First-principles data

## PdCu4Sb in F-43m
PET-OMAD-S (machine-learned potential) results
lowest optical phonon at the zone centre (negative if imaginary): 18.03 cm⁻¹